Computed values

| compound | method | remark | free energy of adsorption with harmonic vibrational contributions at 200 °C and 10 Pa [eV] | free energy of adsorption with harmonic vibrational contributions at 300 °C and 10 Pa [eV] | free energy of adsorption with harmonic vibrational contributions at 400 °C and 10 Pa [eV] |
|---|---|---|---|---|---|
| HCN adsorbed on Al-terminated Ni2Al3(10-11) | rev-vdW-DF2 | this method missed its lab check on binding energies | -1.20 | -0.94 | -0.68 |
| Al(CH3CH(CH2)CH3)3 adsorbed on Al/Cu-terminated θ-CuAl2(101) | r²SCAN+rVV10//rev-vdW-DF2 | the same calculation in rev-vdW-DF2 missed its lab check on binding energies; some starts fell apart, so it may be short-lived | 0.22 | 0.50 | 0.78 |
| CHCCHCCO adsorbate on Rh(100) | optB88-vdW//rev-vdW-DF2 | the same calculation in rev-vdW-DF2 missed its lab check on binding energies | -4.06 | -3.73 | -3.41 |
| surface-bound Ni(CH2CHCH2)2 on aluminum-terminated NiAl(100) | rev-vdW-DF2 | this method missed its lab check on binding energies | -2.30 | -2.00 | -1.71 |